According to r2SCAN, initial state alone, BaNF (C2/m, monoclinic) (element: N) has a mean initial-state estimate of the N 1s binding energy of 398.41 eV and a range of the initial-state estimates of N 1s over the sites of 0.00 eV.